DFT results

## trigonal B6F6N6NiTi in #149
r²SCAN results
V/N: 10.6 Å³/atom

## triclinic BaCr2Te4 in #2
r2SCAN+rVV10 results
calculated bandgap: 0.49 eV

## triclinic Bi2Ca2ClO12P3 in #1
r2SCAN+rVV10 results
remark: the crystal is unstable
energy cost of O2 loss: 4.08 eV per molecule

## tetragonal O4RuTi in #109
r²SCAN results
largest site-resolved magnetic moment: 0.96 Bohr magnetons
saturation magnetic polarisation Js: 0.00 T
E(lowest non-FM order) − E(FM): -128 meV per magnetic atom

## hexagonal B2Co2MnY in #191
r²SCAN results
shear modulus of elasticity: 123 GPa
tensile modulus: 301 GPa

## monoclinic Cd3Pr2Sb4 in #11
r2SCAN+rVV10 results
crystal density: 6.68 g/cm³
decomposition energy ΔEd (compound minus competing phases): 30 meV per atom
electronic DOS g(EF): 0.16 per eV per atom

## La2SnBi in Cmcm
r²SCAN results
formation energy: -1.08 eV per atom

## NiHf2O5 in P21/c
r2SCAN+U results
calculated bandgap: 3.40 eV

## ThC in Cmcm, (023) surface
r²SCAN results
surface energy γ: 1.09 J/m²

## monoclinic CuGaO in #12
r²SCAN results
decomposition energy ΔEd (compound minus competing phases): 46 meV per atom

## monoclinic Ni2Sb2Te5 in #8
PET-MAD, harmonic, on a structure that the potential relaxed and DFT didn't results
MLIP-predicted lowest ω_opt(Γ) (< 0 if imaginary): 45 1/cm
MLIP highest zone-center phonon frequency without the non-analytical correction: 219 1/cm
minimum phonon frequency over cell-doubling q-points with a machine-learned interatomic potential (negative values denote imaginary frequencies): 22 1/cm
most negative phonon frequency (MLIP, 0 if no imaginary modes): 0 1/cm
highest phonon frequency from a machine-learned interatomic potential: 219 1/cm
average vibrational frequency calculated with a machine-learned force field: 113 1/cm

## hexagonal GeS6Sb2Ti (0001) in #182
r2SCAN+rVV10 results
surface energy γ: 0.17 J/m²

## monoclinic Au2O3Ru in #6
r²SCAN results
formation energy: -0.59 eV per atom

## tetragonal CCaFSc in #88
r²SCAN results
V/N: 15.0 Å³/atom

## IrWO6 in R-3
r2SCAN+U results
V/N: 12.9 Å³/atom

## monoclinic CO5SbTi in #14
r2SCAN+U+rVV10 results
crystal density: 4.32 g/cm³
decomposition energy ΔEd (compound minus competing phases): 126 meV per atom